Calculated properties

With ωB97M-V/C-PCM//B3LYP-D4, we obtain for H₂O₂ cleavage of the Si–N bond in Si(OH)₃–N(SiH₃)₂ (Si3N4 cluster model) in aqueous solution, without O–O bond scission (3 further explicit waters, etchant at 1 mol/L, associative path) (remark: this method missed its lab check; the change with temperature is unreliable; ωB97M-V's Si-N barriers are far below those from measured etch rates) a base-10 logarithm of the per-bond Eyring rate in s⁻¹ at 80 °C and an etchant concentration of 1 mol L⁻¹ of -4.7.